{"formula": "Y3Ru2Cu", "sg": "P4/mmm", "xc": "r2SCAN", "imaginary dielectric function ε2 (interband only) at 3 eV": 9.0, "imaginary dielectric function ε2 (interband only) at 5 eV": 9.7}
{"formula": "Se5Y2", "sg": "Cmcm, no. 63", "xc": "r2SCAN+rVV10", "imaginary dielectric function ε2 (interband only) at 0.5 eV": 25, "imaginary dielectric function ε2 (interband only) at 0.75 eV": 6.7, "imaginary dielectric function ε2 (interband only) at 1 eV": 4.1, "imaginary dielectric function ε2 (interband only) at 1.25 eV": 2.9, "imaginary dielectric function ε2 (interband only) at 1.5 eV": 2.2, "imaginary dielectric function ε2 (interband only) at 2 eV": 1.6}
{"formula": "Cs2HgI", "sg": "Cmcm, no. 63", "xc": "r2SCAN+rVV10", "imaginary dielectric function ε2 (interband only) at 3 eV": 0.60, "imaginary dielectric function ε2 (interband only) at 5 eV": 1.7}
{"formula": "AuZn4Zr5", "sg": "P4/mmm, no. 123", "xc": "r2SCAN", "imaginary dielectric function ε2 (interband only) at 3 eV": 13, "imaginary dielectric function ε2 (interband only) at 5 eV": 7.3}
{"formula": "CuPd6Sb", "sg": "C2/m, no. 12", "xc": "r2SCAN", "imaginary dielectric function ε2 (interband only) at 0.5 eV": 76, "imaginary dielectric function ε2 (interband only) at 0.75 eV": 52, "imaginary dielectric function ε2 (interband only) at 1 eV": 44, "imaginary dielectric function ε2 (interband only) at 1.25 eV": 34, "imaginary dielectric function ε2 (interband only) at 1.5 eV": 31, "imaginary dielectric function ε2 (interband only) at 2 eV": 19}
{"formula": "PdSbTe4", "sg": "P2/m, no. 10", "xc": "r2SCAN+rVV10", "imaginary dielectric function ε2 (interband only) at 3 eV": 8.2, "imaginary dielectric function ε2 (interband only) at 5 eV": 3.3}
{"formula": "B4Mn2Ti", "sg": "Immm, no. 71", "xc": "r2SCAN", "imaginary dielectric function ε2 (interband only) at 0.5 eV": 49, "imaginary dielectric function ε2 (interband only) at 0.75 eV": 31, "imaginary dielectric function ε2 (interband only) at 1 eV": 31, "imaginary dielectric function ε2 (interband only) at 1.25 eV": 30, "imaginary dielectric function ε2 (interband only) at 1.5 eV": 23, "imaginary dielectric function ε2 (interband only) at 2 eV": 23}
{"formula": "Ag2Ca4InZn", "sg": "R-3m, no. 166", "xc": "r2SCAN", "imaginary dielectric function ε2 (interband only) at 0.5 eV": 117, "imaginary dielectric function ε2 (interband only) at 0.75 eV": 24, "imaginary dielectric function ε2 (interband only) at 1 eV": 8.1, "imaginary dielectric function ε2 (interband only) at 1.25 eV": 4.6, "imaginary dielectric function ε2 (interband only) at 1.5 eV": 3.5, "imaginary dielectric function ε2 (interband only) at 2 eV": 3.2}
{"formula": "Al5Ca2Zn12", "sg": "R-3m, no. 166", "xc": "r2SCAN", "imaginary dielectric function ε2 (interband only) at 3 eV": 15, "imaginary dielectric function ε2 (interband only) at 5 eV": 3.4}
{"formula": "Hf3N8TiZr3", "sg": "R-3m, no. 166", "xc": "r2SCAN", "imaginary dielectric function ε2 (interband only) at 0.5 eV": 29, "imaginary dielectric function ε2 (interband only) at 0.75 eV": 12, "imaginary dielectric function ε2 (interband only) at 1 eV": 7.4, "imaginary dielectric function ε2 (interband only) at 1.25 eV": 7.3, "imaginary dielectric function ε2 (interband only) at 1.5 eV": 5.5, "imaginary dielectric function ε2 (interband only) at 2 eV": 1.4}
{"formula": "As5La6Se", "sg": "C2/m, no. 12", "xc": "r2SCAN+rVV10", "imaginary dielectric function ε2 (interband only) at 0.5 eV": 0.22, "imaginary dielectric function ε2 (interband only) at 0.75 eV": 0.08, "imaginary dielectric function ε2 (interband only) at 1 eV": 0.04, "imaginary dielectric function ε2 (interband only) at 1.25 eV": 0.31, "imaginary dielectric function ε2 (interband only) at 1.5 eV": 3.1, "imaginary dielectric function ε2 (interband only) at 2 eV": 7.7}
{"formula": "AlPt4Sc5", "sg": "P4/mmm, no. 123", "xc": "r2SCAN", "imaginary dielectric function ε2 (interband only) at 3 eV": 6.2, "imaginary dielectric function ε2 (interband only) at 5 eV": 17}
{"formula": "AlCoTa4", "sg": "P4/mcc, no. 124", "xc": "r2SCAN", "imaginary dielectric function ε2 (interband only) at 0.5 eV": 57, "imaginary dielectric function ε2 (interband only) at 0.75 eV": 42, "imaginary dielectric function ε2 (interband only) at 1 eV": 39, "imaginary dielectric function ε2 (interband only) at 1.25 eV": 36, "imaginary dielectric function ε2 (interband only) at 1.5 eV": 29, "imaginary dielectric function ε2 (interband only) at 2 eV": 26}
{"formula": "PdPt5Ti2", "sg": "Pbam, no. 55", "xc": "r2SCAN", "imaginary dielectric function ε2 (interband only) at 3 eV": 32, "imaginary dielectric function ε2 (interband only) at 5 eV": 6.9}
{"formula": "Ag5Cu2La4", "sg": "P2/m, no. 10", "xc": "r2SCAN", "imaginary dielectric function ε2 (interband only) at 0.5 eV": 85, "imaginary dielectric function ε2 (interband only) at 0.75 eV": 45, "imaginary dielectric function ε2 (interband only) at 1 eV": 36, "imaginary dielectric function ε2 (interband only) at 1.25 eV": 25, "imaginary dielectric function ε2 (interband only) at 1.5 eV": 17, "imaginary dielectric function ε2 (interband only) at 2 eV": 11}
{"formula": "Ta2MoCr", "sg": "P4/mmm", "xc": "r2SCAN", "imaginary dielectric function ε2 (interband only) at 3 eV": 23, "imaginary dielectric function ε2 (interband only) at 5 eV": 16}
{"formula": "CuPdPtRh", "sg": "P4mm, no. 99", "xc": "r2SCAN", "imaginary dielectric function ε2 (interband only) at 3 eV": 13, "imaginary dielectric function ε2 (interband only) at 5 eV": 4.9}
{"formula": "Pb6S5", "sg": "C2/m, no. 12", "xc": "r2SCAN+rVV10", "imaginary dielectric function ε2 (interband only) at 3 eV": 20, "imaginary dielectric function ε2 (interband only) at 5 eV": 6.9}
{"formula": "C2Ga2Ti3V", "sg": "P3m1, no. 156", "xc": "r2SCAN", "imaginary dielectric function ε2 (interband only) at 3 eV": 15, "imaginary dielectric function ε2 (interband only) at 5 eV": 14}
{"formula": "BaCuNi2", "sg": "R-3m, no. 166", "xc": "r2SCAN", "imaginary dielectric function ε2 (interband only) at 0.5 eV": 20, "imaginary dielectric function ε2 (interband only) at 0.75 eV": 21, "imaginary dielectric function ε2 (interband only) at 1 eV": 14, "imaginary dielectric function ε2 (interband only) at 1.25 eV": 14, "imaginary dielectric function ε2 (interband only) at 1.5 eV": 20, "imaginary dielectric function ε2 (interband only) at 2 eV": 14}
{"formula": "Ge4La2MgZn3", "sg": "P-4m2, no. 115", "xc": "r2SCAN", "imaginary dielectric function ε2 (interband only) at 0.5 eV": 46, "imaginary dielectric function ε2 (interband only) at 0.75 eV": 33, "imaginary dielectric function ε2 (interband only) at 1 eV": 21, "imaginary dielectric function ε2 (interband only) at 1.25 eV": 25, "imaginary dielectric function ε2 (interband only) at 1.5 eV": 25, "imaginary dielectric function ε2 (interband only) at 2 eV": 25}
{"formula": "GeRhTi", "sg": "Pnma, no. 62", "xc": "r2SCAN", "imaginary dielectric function ε2 (interband only) at 3 eV": 14, "imaginary dielectric function ε2 (interband only) at 5 eV": 10}
{"formula": "Ga5Rh2Sr", "sg": "Immm, no. 71", "xc": "r2SCAN", "imaginary dielectric function ε2 (interband only) at 3 eV": 7.6, "imaginary dielectric function ε2 (interband only) at 5 eV": 7.9}
{"formula": "BiPd2SnSr", "sg": "P4/nmm, no. 129", "xc": "r2SCAN", "imaginary dielectric function ε2 (interband only) at 3 eV": 6.1, "imaginary dielectric function ε2 (interband only) at 5 eV": 6.7}